Simulation summary

PBE+U run on Mg3MnO4 (space group C2/m), Ni substituting for Mn, 1 in 6 finished: net spin moment of the cell = 3 μB, largest spin moment on one atom = 4.606 μB
r2SCAN+rVV10 run on orthorhombic YScInN3 (space group Imm2), Ge_{In} defect, 1/5 substitution finished: net spin moment of the cell = 1 μB, largest spin moment on one atom = 0.262 μB
GGA-PBEsol run on MgO, neutral V_{Mg} defect, 32-atom simulation cell (remark: doubtful: the moment doesn't fit the electron count, so bands are partly filled on this k-mesh) finished: net spin moment of the cell = 1.858 μB, largest spin moment on one atom = 0.156 μB
RPBE run on orthorhombic Ba2ZrTiO6 (space group Amm2), Ta_{Ti} defect, 1/4 substitution (remark: doubtful: the moment doesn't fit the electron count, so bands are partly filled on this k-mesh) finished: net spin moment of the cell = 0.630 μB, largest spin moment on one atom = 0.184 μB
GGA-PBE run on monoclinic HfZrSe3S3 (space group Pm), P_{S} defect (site 3 of 3), 1/12 substitution (remark: doubtful: the moment doesn't fit the electron count, so bands are partly filled on this k-mesh) finished: net spin moment of the cell = 0.618 μB, largest spin moment on one atom = 0.232 μB
GGA-PBE run on rhombohedral ordered Al1.5Ga0.5O3 (space group R3), Cd_{Ga} defect, 1/4 substitution finished: net spin moment of the cell = 1 μB, largest spin moment on one atom = 0.103 μB
GGA-PBE run on trigonal ordered Cd0.75Zn0.25S (space group P3m1), neutral V_{Cd} defect (site 1 of 3), 32-atom simulation cell (remark: doubtful: the moment doesn't fit the electron count, so bands are partly filled on this k-mesh) finished: net spin moment of the cell = 1.497 μB, largest spin moment on one atom = 0.431 μB
DFT-LDA run on trigonal Tl2Ga2SSe3 (space group P3m1), P_{Se} defect (site 2 of 3), 16.7% P doping (remark: doubtful) finished: net spin moment of the cell = 0.221 μB, largest spin moment on one atom = 0.051 μB